According to scalar-relativistic r2SCAN, an isolated neutral Mn–Co atom pair (lowest-energy electronic solution found, interaction potential in units of the bare nucleus–nucleus Coulomb energy) (remark: not checked against measurements; r2SCAN's free Co atom has a configuration that isn't the lowest in CCSD(T)) has a screening function χ at an internuclear separation of 1.4 Å of 0.000866, a screening function χ at an internuclear separation of 1.5 Å of 0.000477, a screening function χ at an internuclear separation of 1.6 Å of 0.000246, a screening function χ at an internuclear separation of 1.8 Å of -7.43e-05 and a screening function χ at an internuclear separation of 2 Å of -0.000220.
At the a mean-field microkinetic model on rev-vdW-DF2 (worse than guessing on published processes) level, thermal ALD of PtSi on Si-terminated PtSi(011) (axes b < a < c) from PtF6, then SiH2Cl2 (doses: 10 Pa for 2 s then 100 Pa for 10 s, with 5 s purges) (remark: this model missed its lab check; saturation is unsure, as dense layers rebuild the surface; no growth of PtSi; that may be false, as this functional puts deposition too far uphill) shows a net growth per cycle (GPC) of Pt at 200 °C of 0.00 atoms/nm², a net growth per cycle (GPC) of Si at 200 °C of 0.00 atoms/nm², a net growth per cycle (GPC) of Pt at 300 °C of 0.00 atoms/nm² and a net growth per cycle (GPC) of Si at 300 °C of 0.00 atoms/nm².
At the PBEsol + Landauer transport level, the Σ39 (111) twist grain boundary in fcc Cu (remark: the same calculation in r2SCAN missed its lab check) shows an ASR (area-specific resistance) of 0.117 fΩ m², a 1 − T̄ (T̄ = mean electron transmission probability) of 11.5 % and a Landauer conductance per unit area of 0.9861 ×10¹⁵ S/m².
At the r2SCAN ΔSCF on HSE06 geometries level, a Hf atom (bonded to 6 O at 2.05 to 2.10 Å; 2.2 Å from the defect's centre; 4.1 Å into the orthorhombic Hf0.5Zr0.5O2 from the interface) at an O vacancy (charge +2; 5.7 Å into the orthorhombic Hf0.5Zr0.5O2 from the interface) in a stack of o-Hf0.5Zr0.5O2(100) on a-SiO2 (remark: atoms' shifts narrowly missed their lab check; one small model of the interface; the alloy is an ordered stand-in; atoms move off their sites; the defect has rebonded away from its first site; the frozen core made Hf's shifts 21% too large in test molecules) shows a XPS binding-energy shift of Hf 4f from the same atom's defect-free value of 0.42 eV.
At the rev-vdW-DF2 level, the reaction Ti(CH2)* → Ti* + CH2* on Si-terminated TiSi(210) (axes b < c < a) shows a Ti-C bond length in the transition state (breaking bond) of 3.58 Å, an absolute value of the transition-state imaginary frequency, frozen slab of 115 cm⁻¹, a Q_ads^TS (Bader, net) of -0.49 e and a ZPE correction to the forward barrier of -0.03 eV.
According to HISS, an O vacancy near the interface of amorphous Al2O3 on amorphous In3GaZn2O8 (3.9 Å into the amorphous In3GaZn2O8 from interface 1, at a site bonded to 1 Ga + 2 In + 1 Zn, Fermi level at the VBM of amorphous In3GaZn2O8, against O2 molecules) (remark: one site in one model; the defect moves or rebonds away from this site; not converged with the cell's size; a lower structure may be missing; not checked against measurements) has a ΔHf (q = +2) of -3.03 eV.
At the RPBE//r2SCAN+rVV10 level, the etch step (*O)(*Si)(*SiH)SiH + H2O2(g) → (*O)(*SiH)SiH(OH) + *Si(OH) (H2O2 breaking the Si-Si back bond; O inserted in one of its back bonds) on Si(100)-(2×1), with one H on each dimer atom (1.18 nm² cell) (remark: not checked against measurements) shows a reaction energy with the separated reactants as the zero of energy of -4.00 eV.
At the HSE06//r2SCAN+rVV10 level, a rearranged form of fluorinated rutile TiO2(110), with terminal F and bridging F, after adsorbing 3.5 HF per nm² (1.15 nm² cell) (remark: a rebuilt layer, which a real surface needn't reach; sensitive to the slab's thickness) shows a change in vacuum level on surface modification, aligned to the potential in the slab interior of -0.48 eV.
According to r2SCAN+rVV10//rev-vdW-DF2, the reaction MoCp(CO)(NO)* → Mo(CO)(NO)* + (Cp)* on Mo(321) (remark: the same calculation in rev-vdW-DF2 missed its lab check; the barrier may be too low, as DFT didn't follow the whole path; the saddle is mainly another motion than the bond's breaking) has a forward barrier Ea,fwd, referenced to the adsorbed reactant of 0.20 eV.
At the RPBE on rescaled rev-vdW-DF2 geometries level, substitutional Sn at the Mo site 5.0 Å below the Si-terminated (112) surface of tetragonal MoSi2 (remark: the same calculation in rev-vdW-DF2 missed its lab check on pure metals) shows a substitutional defect formation energy with chemical potentials from solid α-Sn and solid Mo of 4.97 eV.
According to PBEsol at r2SCAN's lattice, F on O's site next to Zr on Si's site in alpha-quartz SiO2 (P3221) (charge +1, C1 symmetry) has a F-Si bond distance at the defect site of 1.589 Å.
At the LAK on r2SCAN geometries level, a Ga atom (bonded to 4 O; 3.36 Å from the defect) at interstitial H (charge +1; as a hydroxyl; nearest metals Zn at 2.4 Å, Zn at 2.5 Å, Zn at 2.7 Å, In at 3.1 Å and Ga at 3.4 Å) in a-InGaZnO4 at a low density of 5.53 g/cm³ (remark: such values missed their lab check; a learned potential made the glass; includes a lasting rearrangement of the glass) shows a C_Q (e²qQ/h) of ⁷¹Ga of -19.4 MHz.
At the r2SCAN+rVV10 level, an antipolar o-HfO2 (010) film (Pbca, freestanding, 6 cation layers thick) (orientation referred to a 10.0 Å × 5.2 Å × 5.0 Å cell, in-plane strain εxx = εyy = -3%, uncovered faces) (remark: not checked against measurements; the k-mesh can miss a band edge) shows an ionisation potential averaged over the two faces of 7.96 eV, an EA (average of both surfaces) of 3.53 eV and a calculated band gap (counting any surface states) of 4.43 eV.
According to r²SCAN, an O atom (neighbours Zn at 1.93 Å (which has 4 O), In at 2.09 Å (4 O), In at 2.29 Å (5 O), Zn at 2.42 Å (5 O); 2.71 Å from the defect) at an O vacancy (charge +2; the missing O was bonded to 2 In and 1 Ga; nearest metals In at 2.2 Å, Ga at 2.7 Å, Zn at 2.7 Å, In at 2.7 Å and Zn at 3.0 Å) in amorphous InGaZnO_x (In/Ga/Zn molar ratio 2/1/1) (remark: such values missed their lab check; a learned potential made the glass) has a nuclear quadrupole coupling constant C_Q of ¹⁷O of -5.42 MHz and an EFG asymmetry parameter η of 0.76.
According to rev-vdW-DF2, H loss from Ta(NH3)I5* to give Ta(NH2)I5* and H* on the N-terminated (10-11) facet of epsilon-TaN (remark: this method missed its lab check; further bonds break past the saddle) has a forward barrier Ea,fwd, referenced to the adsorbed reactant of 0.25 eV.
According to LAK + Boltzmann transport with a constant mean free path, YNiSn (Pnma) (r2SCAN structure, axes b < a < c) (remark: not checked against measurements) has a transverse Lorentz-force magnetoresistance Δρ/ρ (mean over three axes, B × MFP = 100 T nm) of 2.2 %, a transverse Lorentz-force magnetoresistance Δρ/ρ (mean over three axes, B × MFP = 1000 T nm) of 46 %, an ordinary (orbital) longitudinal magnetoresistance averaged over three axes at a field–mean-free-path product of 100 T nm of 1.3 % and an ordinary (orbital) longitudinal magnetoresistance averaged over three axes at a field–mean-free-path product of 1000 T nm of 24 %.
At the r2SCAN-D4//ωB97X-D3(BJ) level, the reaction Co(CO)2(g) + e⁻ → Co(CO)⁻(g) + CO⁺(g) + e⁻ (remark: not checked against measurements; the double hybrid and the other functionals disagree) shows a minimum energy thermochemically required for the reaction at 0 K of 14.88 eV.
According to rev-vdW-DF2, SiI4 adsorbed on Ru(0001), with a full layer of H in fcc hollows (coverage 0.99 per nm², reacted: split into SiI3 (on Ru) and I (on Ru), 1 I-Si bond opened) (remark: not checked against measurements; other products may be lower) has a reactive adsorption energy relative to the gas-phase molecule (negative = exothermic) of -0.97 eV.
According to HSE06, m-phase HfO2 (P21/c), Mo dopant at 12.5% of cation sites, compensating cation vacancies at 6.25% of cation sites (no applied stress, one SQS realization with cell contents Hf26Mo4O64) (remark: not checked against measurements) has a direction-averaged optical permittivity of 4.40.
At the harmonic transition-state theory on RPBE//rev-vdW-DF2 level, the reaction AlH(CH3)2F* + RuF4* → Al(CH3)2F* + RuHF4* on Al-terminated RuAl(100) (remark: the barrier may be too low, as DFT didn't follow the whole path; a much lower path may exist) shows a log10 of the forward reaction rate per site in s⁻¹ at unit coverages and 200 °C of -1.9, a log10 of the forward reaction rate per site in s⁻¹ at unit coverages and 300 °C of 0.8, a log10 of the forward reaction rate per site in s⁻¹ at unit coverages and 400 °C of 2.6 and a log10(k_rev/s⁻¹) at 300 °C, per site at unit coverages of 4.8.
According to r2SCAN+rVV10, HNEt2 adsorbed on bare monoclinic ZrO2(-111) (associative (non-dissociative) adsorption at 0.75 nm⁻²) has an E_ads (negative for stable adsorption) of -1.55 eV.
At the ωB97M-V//ωB97X-D3(BJ) level, the dissociative (e,2e) reaction of gas-phase ZrHCl3 leading to neutral ZrCl3 and the H⁺ ion (remark: not checked against measurements) shows a minimum energy thermochemically required for the reaction at 0 K of 16.36 eV.
At the HSE06 level, W substituting for Al in zinc-blende aluminum phosphide (F-43m) shows a d_min(W–P), q = +2 of 2.33 Å, a Δr(W) from the lattice site, q = +2 of 0.06 Å, a d_min(W–P), q = +1 of 2.36 Å, a Δr(W) from the lattice site, q = +1 of 0.04 Å, a d_min(W–P), q = 0 of 2.39 Å and a Δr(W) from the lattice site, q = 0 of 0.05 Å.
According to ωB97X-D3(BJ), the gas-phase silylation TS for SiH2Cl2 + SiH4 → SiH3SiHCl2 + H2 (reaction path with 2S+1 = 1) has a Si-H distance (shorter breaking bond) of 1.64 Å, a Si-H Mayer bond order (shorter breaking bond) of 0.55, a Si-H distance (longer breaking bond) of 1.81 Å, a Si-H Mayer bond order (longer breaking bond) of 0.30, a forming Si–Si bond length of 2.58 Å and a MBO of the forming Si–Si bond of 0.53.